First-principles data

Task: estimate the HSEsol result for CdMg2SeS2 (Cmc2_1, No. 36).
Answer: ΔEf -1.3 eV per atom

Task: estimate the PBEsol result for MgPt4In (I4/mmm).
Answer: ΔEf -0.5 eV per atom